DFT results

Formula; Symmetry; System; Method; Calculated energy band gap [eV]
TaWSe3S; Pm; (001)-plane biaxial strain: +1.5%, cell clamped out of plane; HISS+SOC; 0.0
Ag2CuAl4; P4/mmm; -; OFR2; 0.0
Hg2Zn3S4Se; I-4m2; -; PBE0+SOC; 1.9
GeBiTe3; R-3; +4.5% uniaxial deformation along [1-100], cell otherwise fixed; DD-r²SCANH; 0.8
Mg2Pb3S5; R-3m; -; DFT-PBEsol; 0.2
Li2AgAl3Te6; P31m; -; DFT-HSE06; 1.0
Hg4SSe2Te; P-4m2; -; DFT-r2SCAN; 0.0
GaBr2I; C2/m; at a pressure of 1 GPa; DFT (LDA); 2.3